Calculated properties

[r2SCAN meta-GGA] AlIr4Sn3Y2 [P-4m2]: unscreened plasma energy of free electrons = 3.75 eV, least unscreened plasma energy over polarisations = 2.85 eV, lowest plasmon = 16.50 eV, sunlight absorbed by an opaque piece = 44 %, daylight through a 10 nm film = 28 %, width of hyperbolic range = 0.00 eV
[r2SCAN+rVV10] La8SiP3Cl4 [R-3m]: unscreened plasma energy of free electrons = 3.52 eV, least unscreened plasma energy over polarisations = 2.74 eV, lowest plasmon = 10.91 eV, plasmonic quality −ε1/ε2 at 633 nm = 0.02, sunlight absorbed by an opaque piece = 50 %, daylight through a 10 nm film = 69 %
[r2SCAN meta-GGA] La2Ni4PSi3 [P4mm]: plasma frequency = 4.24 eV, rms Fermi velocity = 4.39 ×10⁵ m/s, resistivity times mean free path = 13.0 ×10⁻¹⁶ Ω m², lowest plasma frequency = 3.84 eV, highest plasma frequency = 4.94 eV, resistivity times mean free path along best axis = 11.5 ×10⁻¹⁶ Ω m²
[r2SCAN meta-GGA] AgSc5 [P4/mmm]: reflectance (450 nm) = 46 %, reflectance (550 nm) = 50 %, reflectance (633 nm) = 49 %, reflectance (650 nm) = 50 %
[r2SCAN meta-GGA] AsPdSc [P63mc]: volume = 17.7 Å³ per atom
[r2SCAN meta-GGA] La3Cu2 [P4/mbm]: nearest neighbours (Cu–Cu) = 2.72 Å, nearest neighbours (La–Cu) = 3.06 Å
[r2SCAN meta-GGA] GeSiY2Zn2 [Pmmn]: interband ε2 (3 eV) = 12, interband ε2 (5 eV) = 9.8
[r2SCAN meta-GGA] Cr4MoZr [F-43m]: mean Bader basin volume (Zr) = 13.1 Å³, mean Bader basin volume (Mo) = 18.2 Å³, mean Bader basin volume (Cr) = 13.3 Å³
[r2SCAN+U+rVV10] I8LiV3 [R-3m]: states at the Fermi level per eV per atom of its element (V 3d) = 1.33, states at the Fermi level per eV per atom of its element (I 5p) = 0.22
[r2SCAN meta-GGA] FeGaY [C2/m]: electrons per atom (filled shells, Y 4d) = 2.1, band centre from the Fermi level (filled shells, Y 4d) = -2.14 eV, electrons per atom (filled shells, Fe 3d) = 6.8, band centre from the Fermi level (filled shells, Fe 3d) = -2.34 eV, electrons per atom (filled shells, Ga 4s) = 1.2, band centre from the Fermi level (filled shells, Ga 4s) = -6.70 eV
[r2SCAN+U+rVV10] Br3CrH9N3 [P-1]: effective density of valence states at 300 K = 2.7e+20 per cm³, distance to the next valence band of its spin = 0.11 eV, distance to the valence top of the other spin = 0.03 eV
[r2SCAN+U+rVV10] Br12KMn5 [C2/m]: plasma frequency = 0.34 eV, rms Fermi velocity = 0.68 ×10⁵ m/s, resistivity times mean free path = 385 ×10⁻¹⁶ Ω m², lowest plasma frequency = 0.12 eV, highest plasma frequency = 0.41 eV, resistivity times mean free path along best axis = 269 ×10⁻¹⁶ Ω m²